Crystal, Space group, System, Theory, Remark, Result
TaAl, P-6m2, -, PET-OMat-S (machine-learned potential), without LO-TO splitting, highest Γ-point phonon frequency 357 cm-1
BaSnZr2O6, Amm2, -, DFT (PBE), -, calculated minimum vertical band gap 3.443 eV
Ti4Co7Ge3Si3, R3m, -2% biaxial strain in the (0001) plane, r2SCAN meta-GGA, -, strain perpendicular to the (0001) plane 1.191 %
HfTiSe4, Cmmm, "+4.5% uniaxial strain along [100], other dimensions held", DFT-LDA, -, density of electronic states g(E) within roughly 0.2 eV on either side of the Fermi level 0.146 states/eV per atom; elastic strain energy 24.58 meV/atom; uniaxial normal stress (compression negative) 7.046 GPa